HSE06 predicts that Hf6ZrTiN2 (space group Fm-3m) has a computed band gap of 0.00 eV. r2SCAN gives a trigonal Pd2TeSe6(11-20) slab (space group P-31m) (d_slab = 13.4 Å) a mean distance to the nearest neighbour of 2.512 Å, a distance between the film's outermost nuclei of 12.79 Å and a shortest distance between two atoms of 2.422 Å. PBEsol predicts that a Fe atom occupying a Si lattice site (Fe_Si) in D03 Mn3Si (1 out of 8) (remark: doubtful) has a density of states within about 0.4 eV of the Fermi level of 1.036 states/eV per atom, a spin polarisation near the Fermi level of 61.14 %, a net spin moment of the cell of 12.38 μB and a largest spin moment on one atom of 2.250 μB. HSE06 predicts that an orthorhombic GaAl3BAs5(100) slab (space group Imm2) (d_slab = 7.7 Å) has a computed band gap of 1.19 eV. PBEsol predicts that a monoclinic ordered KTe0.5Se1.5(001) slab (space group P21/c) (d_slab = 12.5 Å) has a surface energy of 0.12 J/m². PET-OMat-S (machine-learned potential) gives orthorhombic InAlPAs (space group Pmm2) a volume of 24.9 Å³ per atom. HISS predicts that the (100) surface of La4GaSb (space group C2/c) (8.2 Å film) has a density of states within about 0.2 eV of the Fermi level of 1.012 states/eV per atom. r2SCAN gives rhombohedral Mg-Pt-Zn-Ga compound MgPt2Zn2Ga2 (space group R-3m) a lattice constant a of 4.329 Å and a lattice constant c of 20.55 Å. HSE06 gives the (010) face of monoclinic SrCuInSe3 (strontium copper indium selenide) (space group P21/m) (d_slab = 4.0 Å) a computed band gap of 2.57 eV. HSE06 predicts that an Ag atom occupying a Mg lattice site (Ag_Mg) in B4 MgSe (1 out of 24) has a substitution energy of 3.74 eV. HSE06 gives a neutral S vacancy (next to 3 Mg and 1 Zn) in MgCd2ZnS4 (space group R3m) (32-atom cell, from the pure elements) (remark: doubtful: it includes the strain energy of another functional's geometry) a formation energy of 4.31 eV. revTPSS predicts that Sb substituting for Y in 2H-YCuO2 (space group P63/mmc) (1 in 8) (remark: doubtful: it includes the strain energy of another functional's geometry) has a substitution energy of 6.46 eV. HSEsol predicts that a tetragonal Pd-Sn compound Pd3Sn(100) slab (space group I4/mmm) (d_slab = 8.1 Å) (remark: doubtful: it includes the strain energy of another functional's geometry) has a surface energy of 1.55 J/m². EAM (force field) gives Ta5W4Cu (space group P4/mmm) a lowest optical phonon at the zone centre (negative if imaginary) of 48.10 cm⁻¹. MGGAC gives a trigonal Cd3STe2(11-20) slab (space group P3m1) (d_slab = 11.1 Å) an ionization potential of 6.01 eV. LDA gives a neutral Ga vacancy (site 2 of 3) in MgY4Ga3 (space group P4/mmm) (32-atom cell) a density of states within about 0.4 eV of the Fermi level of 0.727 states/eV per atom. SCAN+rVV10 predicts that Cr substituting for W in WMoS2Se2 (space group Pmn21) (1 in 4) (remark: doubtful: it includes the strain energy of another functional's geometry) has a substitution energy of 0.69 eV. r2SCAN predicts that Cu substituting for Mg in BaCaMg (space group I4mm) (1 in 9) has a substitution energy of 0.44 eV. PET-OMat-S (machine-learned potential) gives monoclinic BaRuCoO5 (barium ruthenium cobalt oxide) (space group C2/c) a lowest optical phonon at the zone centre (negative if imaginary) of -103.2 cm⁻¹. HSEsol gives the neutral Hf vacancy (Vac_Hf) (site 1 of 2) in monoclinic Hf2ZrVSe8 (hafnium zirconium vanadium selenide) (space group P2/m) (24 atoms/cell) a net spin moment of the cell of 1.183 μB and a largest spin moment on one atom of 1.342 μB. LDA predicts that trigonal Fe-Co-Ni compound Fe2CoNi3 (space group P-3m1) has a density of states within about 0.2 eV of the Fermi level of 1.172 states/eV per atom, a spin polarisation near the Fermi level of -46.15 % and a largest spin moment on one atom of 2.192 μB. AM05 predicts that the (001) surface of RuAl2 (space group I4/mmm) (12.6 Å film) (remark: doubtful: it includes the strain energy of another functional's geometry) has a surface energy of 1.96 J/m². optB86b-vdW gives orthorhombic VFeP (vanadium iron phosphide) (space group Pnma) a density of states within about 0.4 eV of the Fermi level of 0.788 states/eV per atom. PET-OMat-S (machine-learned potential) gives monoclinic Pt-Cu compound Pt3Cu7 (space group C2/m) a formation energy of -0.14 eV per atom. PBEsol gives N substituting for C (site 2 of 2) in W4C3 (space group I4/mmm) (1 in 15) a density of states within about 0.4 eV of the Fermi level of 0.397 states/eV per atom. r²SCAN+rVV10 gives a Cu atom occupying a Pb lattice site (Cu_Pb) in zero-dimensional perovskite Cs4PbBr6 (space group R-3c) (1 out of 4) a net spin moment of the cell of 1 μB and a largest spin moment on one atom of 0.510 μB. r2SCAN gives a monoclinic Y-Pd-Au compound YPd2Au8(100) slab (space group C2/m) (d_slab = 21.6 Å) a work function of 4.74 eV. PBEsol predicts that a tetragonal Mn-Co-Ni compound Mn4Co3Ni(100) slab (space group I4/mmm) (d_slab = 10.0 Å) has a net magnetic moment of 2.02 μB per atom. PBEsol gives a S atom occupying a Se lattice site (S_Se) (site 2 of 2) in monoclinic Ba4Se2IBr (space group P2/m) (1 out of 8) a substitution energy of -0.22 eV. HSE06 predicts that a neutral Si-on-Au antisite (Si_Au) in orthorhombic LaYAuSi3 (lanthanum yttrium gold silicide) (space group Fmmm) (24-atom supercell, elemental reference states) (remark: doubtful: it includes the strain energy of another functional's geometry) has a formation energy of 1.49 eV. GW (G0W0 from r²SCAN) gives a (10-10) surface slab of Na-Sr-Bi compound NaSrBi (thickness ≈ 7 Å, indices referred to the ordered cell) a computed band gap of 0.92 eV. r²SCAN+SOC gives a Lu atom occupying a Ba lattice site (Lu_Ba) in orthorhombic perovskite BaTiO3 (1 out of 8) (remark: doubtful: it includes the strain energy of another functional's geometry) a substitution energy of 0.44 eV.